formula; space group; system; functional; remark; result
(Ca, Ti)-codoped w-AlN with Ca on 16.7% and Ti on 16.7% of cation sites; -; (0001) epitaxial film, +3% biaxial strain, alloy modeled by one Al32Ca8Ti8N48 SQS; r²SCAN; not checked against measurements; "lattice constant a 3.352 Å; lattice constant c 4.961 Å"
the reaction Ru(acac)2* → Ru(acac)* + acac* on Al-terminated RuAl(100); -; acac: acetylacetonate; RPBE//rev-vdW-DF2; this method puts whole depositions too far uphill; reaction energy (each species adsorbed separately) 0.11 eV
ZrCp(NMe2)3 adsorbed on chlorinated monoclinic HfO2(-111), with 2.3 terminal Cl and 6.9 bridging Cl per nm²; -; associative (non-dissociative) adsorption at 0.76 nm⁻²; HSE06-D3//r²SCAN+rVV10; not checked against measurements; adsorption energy (negative if bound) -0.91 eV
amorphous phase of In-Ga-Zn-O with 10:1:1 cation stoichiometry; -; O atom (bonded to 3 In at 2.07 to 2.17 Å), undefected host, quenched structure no. 3; HSE06 on r²SCAN geometries; "such values missed their lab check; a learned potential made the glass"; quadrupole coupling C_Q of ¹⁷O 6.73 MHz
sulfur adsorption system on bcc molybdenum (110) with one adsorbed atom per cell; -; surface unit cell of area 112 Å²; PBEsol + Boltzmann transport; the same calculation in r2SCAN missed its lab check; "diffuseness 1 - p of electron scattering (share of drift momentum lost, 0 if specular) 0.280; added resistivity times thickness per surface of a thick film (averaged over current directions) 2.87 μΩ cm nm; added resistivity times thickness per surface of a thick film (current along [001]) 3.27 μΩ cm nm; added resistivity times thickness per surface of a thick film (current along [1-10]) 2.47 μΩ cm nm; diffuse-scattering cross-section per defect 19.3 Å²; rise in resistivity times thickness over the clean surface's, scaled to one defect per nm² 1.98 μΩ cm nm"
diamond cubic Si; Fd-3m; Mg on Si's site, net spin 2 μB at charge 0 and 1 μB at charge -1; HSE06; "the spin is unsure; the carrier changes its orbital on the way; such barriers missed their lab check, and real ones can be far lower"; "Marcus capture barrier (electron capture at charge 0) 0.55 eV; Marcus capture barrier (hole capture at charge -1) 0.20 eV"
TiSi2; Fddd; Mn on Si's site, with a the shortest axis and c the longest; r²SCAN + defect scattering theory; "not checked against measurements; the functionals differ widely"; "residual resistivity in the dilute limit (averaged over directions) 22.5 μΩ cm per at.%; residual resistivity in the dilute limit (along a) 21.2 μΩ cm per at.%; residual resistivity in the dilute limit (along b) 23.1 μΩ cm per at.%; residual resistivity in the dilute limit (along c) 23.3 μΩ cm per at.%"
gaseous SI2⁻; -; doublet, anion of: sulfur diiodide; ωB97X-D3(BJ); -; "shortest S-I distance (center to ligand) 2.364 Å; longest S-I distance (center to ligand) 2.873 Å; I-S-I angle 112 degrees"